Simulation summary

N6Zn (C2), Mo incorporated on the Zn sublattice, 12.5% Mo substitution by DFT (PBEsol) => net spin moment of the cell 2 μB
O12V5 (P1), neutral Li interstitial defect, 34 atoms per supercell by WC => net spin moment of the cell 3 μB, largest spin moment on one atom 0.819 μB
OS2Y2 (P21/c), I incorporated on the S sublattice (5-fold site), 1 out of 16 by r2SCAN meta-GGA => net spin moment of the cell 0.999 μB, largest spin moment on one atom 0.050 μB
InGa4N5 (Cm), neutral Ga vacancy (site 1 of 4), 30-atom cell by r2SCAN+D3(BJ)-ATM => net spin moment of the cell 3 μB, largest spin moment on one atom 0.625 μB
α-K3NiO2, Ag incorporated on the Ni sublattice, 1 out of 4 by AM05 => net spin moment of the cell 3 μB, largest spin moment on one atom 0.753 μB
Ca2CoWO6 (P21/c), neutral W vacancy, 40-atom cell by LDA+U => net spin moment of the cell 14 μB, largest spin moment on one atom 3.031 μB
Cs2F4Pd (P4/mmm), Ba incorporated on the Cs sublattice, 1 out of 8 by DFT (PBEsol) => net spin moment of the cell 1 μB, largest spin moment on one atom 0.159 μB
Cl2Mn2S (C2/m), neutral Cl-site vacancy, 30 atoms per supercell by rVV10 (remark: doubtful) => net spin moment of the cell 0.260 μB, largest spin moment on one atom 4.292 μB
wolframite-type MgWO4 (P2/c), Sc substituting for Mg, 1 in 4 by r2SCAN meta-GGA => net spin moment of the cell 1 μB, largest spin moment on one atom 0.263 μB
CaTiO3 (Imma), P substituting for O (4-fold site), 1 in 24 by WC => net spin moment of the cell 1 μB, largest spin moment on one atom 0.523 μB
H8CdC4N6S4 (P-1), neutral C-site vacancy (2-fold site), 46 atoms per supercell by DFT-LDA => net spin moment of the cell 2 μB, largest spin moment on one atom 0.905 μB
Mn3P4Ru3Zn (P-6m2), Se incorporated on the P sublattice (9-fold site), 1 out of 12 by HSE06 hybrid DFT => net spin moment of the cell 31.94 μB, largest spin moment on one atom 3.688 μB
silicon(IV) oxide (SiO2) (P6322), Au incorporated on the Si sublattice, 1 out of 12 by PBEsol+SOC (remark: doubtful: the moment doesn't fit the electron count, so bands are partly filled on this k-mesh) => net spin moment of the cell 2.678 μB, largest spin moment on one atom 0.908 μB, largest orbital moment on one atom, in size 0.355 μB
calcium titanate-type magnesium aluminium oxide, Na incorporated on the Al sublattice, 25% Na substitution by r2SCAN+D3(BJ)-ATM => net spin moment of the cell 2 μB, largest spin moment on one atom 0.619 μB
Ba3FeO4 (R-3c), neutral O-site vacancy (next to 1 Fe), 32 atoms per supercell by PBEsol+U => net spin moment of the cell 16 μB, largest spin moment on one atom 3.574 μB
alpha-TeO2 (P41212), Li substituting for Te, 6.25% Li by DFT (PBEsol) => net spin moment of the cell 1 μB, largest spin moment on one atom 0.148 μB
kyanite (Al2O5Si), Mn incorporated on the Al sublattice (site 4 of 4), 1 out of 8 by DFT (PBEsol) => net spin moment of the cell 4 μB, largest spin moment on one atom 3.323 μB
Si6Sn (C2/m), neutral Sn-site vacancy, 42 atoms per supercell by DFT-LDA (remark: doubtful: the moment doesn't fit the electron count, so bands are partly filled on this k-mesh) => net spin moment of the cell 1.172 μB, largest spin moment on one atom 0.126 μB
PRbS3 (Immm), neutral P-site vacancy, 40 atoms per supercell by r2SCAN+D3(BJ)-ATM => net spin moment of the cell 1 μB, largest spin moment on one atom 0.247 μB
Pd2S4U (C2/c), P incorporated on the S sublattice, 1 out of 16 by BEEF-vdW => net spin moment of the cell 7 μB, largest spin moment on one atom 2.064 μB
Al3AsBP3 (Pmm2), Se incorporated on the As sublattice, 1 out of 4 by r2SCAN+D3(BJ) (remark: doubtful) => net spin moment of the cell 0.323 μB, largest spin moment on one atom 0.008 μB
rhombohedral Bi2Se3 (R-3m), Ni substituting for Bi, 1 in 14 by r2SCAN+rVV10 (remark: doubtful: the moment doesn't fit the electron count, so bands are partly filled on this k-mesh) => net spin moment of the cell 1.506 μB, largest spin moment on one atom 1.362 μB
K2NiF4-type calcium orthosilicate, Mo incorporated on the Si sublattice, 1 out of 5 by DFT (PBEsol) => net spin moment of the cell 2 μB, largest spin moment on one atom 1.065 μB
Ta2NbVO10 (Amm2), neutral O vacancy (site 2 of 6), 28-atom cell by OFR2 => net spin moment of the cell 2 μB, largest spin moment on one atom 0.912 μB